Q: What does HSE06 ΔSCF on r2SCAN+rVV10 geometries give for an N atom (in C2H6N; bonded to 2 C, and to Si of the surface) of reacted ZrCp(NMe2)3 (split into C9H17FN2Zr (with F from the slab, with no bond to the surface) and C2H6N (on Si)) on (101)-oriented α-cristobalite SiO2 with 4.9 × 10¹⁴ surface F atoms/cm² (areal coverage of 0.61 per square nanometer) (remark: its lab check passed, but had no case like this; other products may be lower)?
A: The core-level N 1s binding energy (from the vacuum level of the adsorbate-free surface, calibrated to one measured line) is 404.61 eV.